Calculated properties

| formula | space group | theory | remark | result |
|---|---|---|---|---|
| erbium palladium phosphide Er<sub>3</sub>Pd<sub>20</sub>P<sub>6</sub> | No. 225 | r2SCAN | - | reflectance at a wavelength of 450 nm 41 %; reflectance at a wavelength of 550 nm 46 %; reflectance at a wavelength of 633 nm 51 %; reflectance at a wavelength of 650 nm 52 % |
| FePd5As | P4/mmm | r2SCAN | - | unscreened plasma frequency 2.76 eV; root-mean-square Fermi velocity 4.23 ×10⁵ m/s; resistivity–mean free path product (ρλ) 30.2 ×10⁻¹⁶ Ω m²; smallest intraband plasma frequency 2.49 eV; maximum Drude plasma frequency 2.89 eV; ρλ product along the best axis 25.7 ×10⁻¹⁶ Ω m² |
| strontium zinc arsenide SrZn<sub>3</sub>As<sub>3</sub> | No. 176 | r2SCAN+rVV10 | - | Sr-site V<sub>zz</sub> -3.75 ×10²¹ V/m²; η of the EFG at Sr 0.00; magnitude of C<sub>Q</sub>(Sr) 27.6 MHz; highest Sr NQR frequency 4.61 MHz; Zn-site V<sub>zz</sub> 4.84 ×10²¹ V/m²; η of the EFG at Zn 0.24 |
| Y<sub>8</sub>Ge<sub>3</sub>AsS<sub>4</sub> | No. 166 | r2SCAN | - | Re ε<sub>r</sub> at 633 nm wavelength 5.6; imaginary dielectric function ε<sub>2</sub>(633 nm) 9.7 |
| V4MnFe3 | P4/mmm | r2SCAN | - | number of electrons in occupied 3d states per V atom 3.9; barycentre of the filled part of the V 3d band referenced to the Fermi energy -2.31 eV; number of electrons in occupied 3d states per Mn atom 5.8; barycentre of the filled part of the Mn 3d band referenced to the Fermi energy -2.75 eV; number of electrons in occupied 3d states per Fe atom 6.7; barycentre of the filled part of the Fe 3d band referenced to the Fermi energy -3.25 eV |
| hafnium zinc antimonide Hf<sub>2</sub>ZnSb | No. 11 | r2SCAN | - | Zn–Sb nearest-neighbor distance 2.66 Å; Hf–Zn nearest-neighbor distance 2.67 Å |
| Sr<sub>3</sub>BN<sub>3</sub> | No. 123 | r2SCAN shifted to the HSE06 gap | - | calculated absorption onset relative to the band gap 0.56 eV; direct absorption onset at α = 10 μm⁻¹ 2.76 eV; linear absorption coefficient (direct transitions, 589 nm) 2.3 per μm; ideal PCE at 0.5 μm absorber thickness (direct transitions only) 17.6 % |
| Ni5RhZn6 | Cmmm | r2SCAN | - | absorption cross section per particle volume (C<sub>abs</sub>/V) for a small sphere immersed in water, 400 to 700 nm 25 μm²/μm³; absorption cross section per particle volume (C<sub>abs</sub>/V) for a small sphere immersed in water, 700 to 1350 nm 5.5 μm²/μm³ |
| SrCoHf2N4 | Cmcm | r2SCAN | - | abs(m<sub>spin</sub>) on Co (SOC) 1.85 Bohr magnetons |
| KMn5Cl12 | P21/m | r2SCAN+U+rVV10 | - | magnetisation μ<sub>0M</sub> 0.65 T; spin polarization ratio at the Fermi level 100 % |
| lanthanum silver antimonide La<sub>4</sub>Ag<sub>5</sub>Sb<sub>7</sub> | No. 121 | r2SCAN+rVV10 | - | orbital-resolved DOS at E<sub>F</sub> for La 5d (eV⁻¹ per La atom) 0.15; orbital-resolved DOS at E<sub>F</sub> for La 4f (eV⁻¹ per La atom) 0.043; orbital-resolved DOS at E<sub>F</sub> for Ag 4d (eV⁻¹ per Ag atom) 0.023; orbital-resolved DOS at E<sub>F</sub> for Sb 5s (eV⁻¹ per Sb atom) 0.016; orbital-resolved DOS at E<sub>F</sub> for Sb 5p (eV⁻¹ per Sb atom) 0.20 |
| intermetallic Ba<sub>2</sub>MgZn<sub>4</sub>Sn<sub>3</sub> | No. 115 | r2SCAN | - | unscreened free-electron (Drude) plasma energy 3.43 eV; minimum unscreened ħω_p over polarizations 2.05 eV; lowest plasmon energy 11.30 eV; solar absorptance at zero transmittance 45 %; visible light transmission (VLT) through a 10 nm film 19 %; bandwidth of hyperbolic dispersion 0.00 eV |
| potassium strontium vanadium oxide K<sub>2</sub>SrV<sub>4</sub>O<sub>12</sub> | No. 125 | r2SCAN | - | splitting of the top two valence bands 0.00 eV |
| actinium silver chromium oxide AcAgCr<sub>2</sub>O<sub>8</sub> | No. 164 | r2SCAN | - | electron effective mass in the ab plane 3.8 mₑ; electron mass parallel to the c-axis 29 mₑ |
| TiSbTe<sub>4</sub> | No. 12 | r2SCAN+rVV10 | - | orbital-resolved DOS at E<sub>F</sub> for Ti 3d (eV⁻¹ per Ti atom) 0.62; orbital-resolved DOS at E<sub>F</sub> for Sb 5s (eV⁻¹ per Sb atom) 0.18; orbital-resolved DOS at E<sub>F</sub> for Sb 5p (eV⁻¹ per Sb atom) 0.11; orbital-resolved DOS at E<sub>F</sub> for Te 5s (eV⁻¹ per Te atom) 0.007; orbital-resolved DOS at E<sub>F</sub> for Te 5p (eV⁻¹ per Te atom) 0.53 |
| lanthanum indium silicide La<sub>12</sub>InSi<sub>6</sub> | No. 204 | r2SCAN | metallic, and in good metals electrons carry most of the heat | ratio of bulk modulus to shear modulus 2.62; speed of longitudinal sound waves 3.36 km/s; transverse sound velocity 1.69 km/s; average speed of sound 1.90 km/s; Debye temperature (Θ<sub>D</sub>) 180 K; lower limit of lattice thermal conductivity 0.38 W m-1 K-1 |